HSE06 gives La on Hf's site next to S on O's site in monoclinic HfO2 [P21/c] (charge 0, spin 1/2, on the O site with 3 Hf at a mean 2.08 Å, about C1 symmetry, nucleus: Hf with 6 O at 2.05 to 2.20 Å and 1 S at 2.49 Å, 2.49 Å from the atom with the most spin) (remark: this charge is never the stable one) a spin-up minus spin-down electron count in the atom's Voronoi cell of 0.002 electrons.
r2SCAN on HSE06 geometries predicts that the vacancy-Y pair (V_O–Y_Zr) in ordered Hf0.5Zr0.5O2 [Pc, no. 7] (polar orthorhombic phase, Hf and Zr in alternate (001) planes, charge +2, spin 1/2, on the O site with 1 Hf and 2 Zr at a mean 2.11 Å, about C1 symmetry, nucleus: Y with 7 O at 2.18 to 2.79 Å, part of the defect, 2.35 Å from the atom with the most spin) has a spin-up minus spin-down electron count in the atom's Voronoi cell of -0.001 electrons.
r2SCAN on HSE06 geometries gives a pair made of a vanadium atom occupying a Si lattice site and a P atom occupying a C lattice site in 4H-silicon carbide [P63mc, no. 186] (4H polytype, charge 0, spin 1, on the quasi-cubic site of C and the quasi-cubic site of Si, about C3v symmetry, nucleus: V with 4 C at 1.99 to 2.47 Å and 1 P at 2.28 Å, part of the defect and with the most spin) a spin-up minus spin-down electron count in the atom's Voronoi cell of 1.675 electrons.
DD-PBE0 on HSE06 geometries gives Au on Si's site next to Bi on Si's site in diamond cubic Si [Fd-3m] (charge +1, spin 3/2, about C3v symmetry, nucleus: Si with 3 Si at 2.34 Å and 1 Au at 2.41 Å, 2.41 Å from the atom with the most spin, mean of 3 alike) (remark: the ground state is unsure) a spin-up minus spin-down electron count in the atom's Voronoi cell of 0.264 electrons.
HSE06 gives the Te-O pair (Te_As–O_As) in cubic gallium(III) arsenide (charge +1, spin 1/2, about C1 symmetry, nucleus: Ga with 4 As at 2.45 Å, 4.05 Å from the atom with the most spin, the lower in isotropic coupling's size of 2 such) (remark: this charge is never the stable one) a spin-up minus spin-down electron count in the atom's Voronoi cell of 0.024 electrons, a s contribution to the site's PAW-sphere spin magnetisation of 0.008 electrons, a p contribution to the site's PAW-sphere spin magnetisation of 0.011 electrons and a N_d↑ − N_d↓ in the atom's PAW sphere of 0.003 electrons.
HSE06 gives Al on Zr's site next to Sc on Zr's site in monoclinic ZrO2 [P21/c] (charge -1, spin 1/2, about C1 symmetry, nucleus: Sc with 7 O at 2.06 to 2.37 Å, part of the defect, 2.37 Å from the atom with the most spin) (remark: this charge is never the stable one) a spin-up minus spin-down electron count in the atom's Voronoi cell of -0.007 electrons, a s contribution to the site's PAW-sphere spin magnetisation of -0.001 electrons, a p contribution to the site's PAW-sphere spin magnetisation of -0.002 electrons and a N_d↑ − N_d↓ in the atom's PAW sphere of -0.006 electrons.
PBEsol on HSE06 geometries gives the Bi–vacancy pair (E center) (V_Ge–Bi_Ge) in diamond-cubic germanium (at the measured lattice, charge 0, spin 1/2, about Cs symmetry, nucleus: Ge with 4 Ge at 2.45 to 2.48 Å, 4.2 Å from the atom with the most spin, mean of 2 alike) (remark: probably depends on the cell's size; sensitive to the k-mesh) a spin-up minus spin-down electron count in the atom's Voronoi cell of 0.018 electrons.
PBEsol on HSE06 geometries predicts that a Pt atom occupying a Sn lattice site (Pt_Sn) in rutile stannic oxide [P42/mnm, no. 136] (charge +1, spin 1/2, about D2h symmetry, nucleus: Sn with 6 O at 2.06 to 2.08 Å, 3.2 Å from the atom with the most spin, mean of 2 alike) has a spin-up minus spin-down electron count in the atom's Voronoi cell of -0.001 electrons.
PBEsol on HSE06 geometries gives Y on La's site next to interstitial O in hexagonal La2O3 [P-3m1] (charge -1, spin 1/2, about Cs symmetry, nucleus: La with 7 O at 2.38 to 2.84 Å, 3.55 Å from the atom with the most spin, mean of 2 alike) (remark: this charge is never the stable one) a spin-up minus spin-down electron count in the atom's Voronoi cell of -0.001 electrons.
PBEsol on HSE06 geometries predicts that a La atom occupying a Hf lattice site (La_Hf) in hafnon (hafnium orthosilicate) (charge 0, spin 1/2, about C1 symmetry, nucleus: Si with 4 O at 1.59 to 1.65 Å, 1.65 Å from the atom with the most spin) (remark: the defect's images may have set the spin's place) has a spin-up minus spin-down electron count in the atom's Voronoi cell of -0.005 electrons.
r2SCAN on HSE06 geometries predicts that Ga on C's site in C [Fd-3m] (charge +1, spin 1, about C3v symmetry, nucleus: C with 4 C at 1.49 to 1.56 Å, 1.49 Å from the atom with the most spin, mean of 3 alike) (remark: probably depends on the cell's size) has a spin-up minus spin-down electron count in the atom's Voronoi cell of 0.009 electrons.